orthorhombic K₂PbGeO₄ (space group Pmn2₁) / r²SCAN / 3p orbital population per K atom (occupied states): 6.0 / occupied K 3p band centre relative to the VBM: -12.18 eV / 6s orbital population per Pb atom (occupied states): 1.7 / occupied Pb 6s band centre relative to the VBM: -5.85 eV / 6p orbital population per Pb atom (occupied states): 1.1 / occupied Pb 6p band centre relative to the VBM: -2.47 eV